Computed values

At the binary-encounter-Bethe (BEB) theory on Hartree-Fock orbitals with an ωB97M-V threshold level, gaseous CrO2Me2 (name: dimethyldioxochromium) (remark: not checked against measurements; its ionization threshold is unsure; Hartree-Fock's electronic state may differ from DFT's) shows a total electron ionization (EI) cross-section maximum of 11.1 Å² and an incident electron energy at maximum ionization cross section of 90 eV.

At the rev-vdW-DF2 level, the cyclic surface species cyclo[CH2CH2CH2CH2CH2] on the mixed aluminum/nickel-terminated NiAl(110) face shows a longest C-C bond length in the adsorbate of 1.55 angstrom.

According to HSE06 on r2SCAN+rVV10 geometries, wurtzite AlN with Hf on 6.25% of the cation sites and compensating vacancies on 2.08% of the cation sites ((0001) film at +2% biaxial strain, one quasi-random Al44Hf3N48 cell) (remark: this method missed its lab check) has a calculated electronic band gap (counting any defect levels) of 3.81 eV.

At the PBEsol ΔSCF on r2SCAN+rVV10 geometries level, a surface Rh atom (bonded to 9 Rh, and to O of the adsorbate; 0.1 Å above the adsorbate-free surface's top heavy atom) beside intact adsorbed HCOOH on uncovered (111) face of rhodium (adsorption density 1.01 nm⁻²) (remark: at best metastable, as a reacted form is lower) shows a Rh 3d5/2 BE (vs. EF, one-point calibration to experiment) of 307.06 eV and a rhodium 3d5/2 core-electron binding energy shift (ΔCEBE) from the same level in the substrate of -0.16 eV.

According to ωB97M-V//ωB97X-D3(BJ), the pre-reactive complex in the gas-phase reaction of MoO2Br2 with Si(OCH3)(OSiH3)3 to give MoO(OSi(OSiH3)3)(CH3O)Br2 (singlet; second reactant: a molecular model of a methoxy group; surface modeled: silica) (remark: not checked against measurements) has a H − H(separated reactants) at 298 K of -49.4 kJ/mol.

At the DFT-PBEsol level, randomly distributed C interstitials in CuAl2 in I4/mcm, no. 140 (c = 6.2/100 per lattice site) shows a minimum C–C nearest-neighbor distance of 3.19 angstrom, a shortest C–Cu distance of 2.26 angstrom, a shortest C–Al distance of 1.92 angstrom, a minimum Cu–Cu nearest-neighbor distance of 2.36 angstrom, a shortest Cu–Al distance of 2.39 angstrom and a minimum Al–Al nearest-neighbor distance of 2.55 angstrom.

According to DFT-PBEsol, Cu in Fm-3m, no. 225 (uniaxial strain ⊥ (111), zero transverse strain) has a tensile Cauchy stress σ at a strain of 1.2% of 3.32 GPa, a tensile Cauchy stress σ at a strain of 3% of 7.75 GPa, a tensile Cauchy stress σ at a strain of 6% of 13.8 GPa, a tensile Cauchy stress σ at a strain of 9% of 18.3 GPa, a tensile Cauchy stress σ at a strain of 12% of 21.6 GPa and a tensile Cauchy stress σ at a strain of 15% of 23.8 GPa.

At the DFT-r2SCAN level, antiperovskite La3InC (crystal structure from r2SCAN) shows a Fermi velocity averaged over the Fermi surface of 3.18 ×10⁵ m/s.

According to DFT-PBEsol, S substituting for Si at the coincidence interface of C54 TiSi2(001) with Ti-terminated TiN(111) (solute density one per 1.38 nm², 7:19 coincidence cell, 4.2° rotation, TiN strained by -3.1% and -3.6%, cell setting with a shortest and c longest) (remark: the same calculation in r2SCAN missed its lab check; an idealized interface, with no sites tried inside the TiN; the host has moments that may be an artifact; the interface was relaxed in a higher electronic state; the conductor would break within itself first) has a ΔW_sep per solute atom (Rice-Wang), solute on the TiSi2 fracture surface, negative for embrittlement of 0.01 eV.

According to r2SCAN molecular dynamics, the recoil ejection of W from the surface of initially adsorbate-free W(110) slab with H added at an areal density of 14.2 nm⁻² (kick along the outward normal to the W atom, which has 10 W-W and 3 W-H bonds to the surface and lies 1.10 Å below the highest atom, 0.85 nm² cell at 0 K, one trajectory after a recoil of 11.39 eV) has an outward z-displacement of W at time 16.19 fs of 0.55 angstrom, an outward z-displacement of W at time 31.59 fs of 1.02 angstrom, an outward z-displacement of W at time 48.99 fs of 1.51 angstrom, an outward z-displacement of W at time 69.98 fs of 2.02 angstrom, an outward z-displacement of W at time 96.1 fs of 2.53 angstrom and an outward z-displacement of W at time 129.1 fs of 3.03 angstrom.

At the r2SCAN-D4//ωB97X-D3(BJ) level, gaseous Si(SiH3)Cl3 (name: trichloro(silyl)silane) shows an adiabatic ionization potential of 9.48 eV.

According to CCSD(T)//ωB97X-D3(BJ), the gas-phase dissociation AlCl2(SMe) → AlCl(SMe) + Cl (remark: not checked against measurements) has a BDE(0 K) of 5.01 eV.

According to r2SCAN-D4/SMD//B3LYP-D4 with no outer waters, the aqueous half-reaction [MnO3(OH)] + H⁺ + e⁻ ⇌ [MnO2(OH)2] (remark: the same calculation in ωB97M-V/SMD missed its lab check; the method's mean absolute error on like measurements is 0.26 V) has a standard reduction potential on the SHE scale of 1.25 V.

According to DFT-r2SCAN, the point defect As_Ga in β-Ga2O3 in C2/m, no. 12 (octahedral Ga site, neutral charge state) has an on-site IFC of As (softest axis) of 13.6 eV/Å², an As self-force constant in the principal direction of intermediate stiffness of 16.6 eV/Å² and a largest eigenvalue of the on-site force-constant matrix of As of 19.2 eV/Å².

According to DFT-HSE06, Cl interstitial migration in rutile SnO2 in P4_2/mnm, no. 136 (path: the lowest for long-range travel along one line, charge +1) (remark: not checked against measurements) has an E_mig of 0.62 eV.

At the rev-vdW-DF2 level, Ir(C2H4)2(acac) adsorbed on Ir(211) precovered with 4.4 Al per nm² (1.82 nm² cell, acac: acetylacetonate) (remark: this method missed its lab check on clean surfaces; an adsorbed state may be short-lived; it may split as it lands) shows an adsorption energy relative to that on the clean surface (positive = destabilized) of 0.30 eV.